Simulation summary

free-standing (100) slab of polar orthorhombic (Pca21) HfO2 with 6 cation layers, polar axis ∥ c, double-sided HCl adsorption at 1 per 25 Å² per face by r2SCAN+rVV10 (remark: not checked against measurements) => cation Bader charge averaged over cation layer 1 on both sides (layer 1 = outermost) 2.60 e, cation Bader charge averaged over cation layer 2 on both sides (layer 1 = outermost) 2.66 e, cation Bader charge averaged over cation layer 3 on both sides (layer 1 = outermost) 2.66 e
free-standing (011) slab of polar orthorhombic (Pca21) ZrO2 with 8 cation layers, polar along c, F⁻ addition (positive face) paired with O-to-F exchange (negative face), 1 of each per cell, in-plane area 38 Å² by r2SCAN+rVV10 (remark: not checked against measurements) => mean QTAIM charge of the cations in cation plane 1 from the surface at the positive end of the polarization 2.65 e, mean QTAIM charge of the cations in cation plane 2 from the surface at the positive end of the polarization 2.66 e, mean QTAIM charge of the cations in cation plane 3 from the surface at the positive end of the polarization 2.68 e, mean QTAIM charge of the cations in cation plane 4 from the surface at the positive end of the polarization 2.67 e, mean QTAIM charge of the cations in cation plane 5 from the surface at the positive end of the polarization 2.68 e, mean QTAIM charge of the cations in cation plane 6 from the surface at the positive end of the polarization 2.68 e
a free-standing (101) film of 12 cation layers cut from polar orthorhombic (Pca21) Hf0.5Zr0.5O2, polar axis c, Hf and Zr in alternate planes, 1×2 cell, with 1 × (O²⁻ added on the positive face and O²⁻ taken off on the negative face) per 74 Å² cell by r2SCAN+rVV10 (remark: not checked against measurements) => mean QTAIM charge of the cations in cation plane 1 from the surface at the positive end of the polarization 2.57 e, mean QTAIM charge of the cations in cation plane 2 from the surface at the positive end of the polarization 2.65 e, mean QTAIM charge of the cations in cation plane 3 from the surface at the positive end of the polarization 2.66 e, mean QTAIM charge of the cations in cation plane 4 from the surface at the positive end of the polarization 2.67 e, mean QTAIM charge of the cations in cation plane 5 from the surface at the positive end of the polarization 2.67 e, mean QTAIM charge of the cations in cation plane 6 from the surface at the positive end of the polarization 2.67 e